Calculated properties

PBEsol run on α-cristobalite SiO2(101) with 4.9 single silanols per nm², band of the O-H stretch of hydrogen-bonded OH bonded to Si (the lower in wavenumber of 2 such; one mode per cell) at the reacting site before the step In-O-H* + HfCl4 → In-O-HfCl3* + HCl (earlier: InMe3 binds at O-H and loses Me as CH4, then H2O replaces the grafted group's Me with OH, releasing CH4 (twice)), 1.6 nm² cell (remark: not checked against measurements; rough, from few k-points) finished: integrated IR absorption intensity per cell, summed over both in-plane polarisations = 2400 km/mol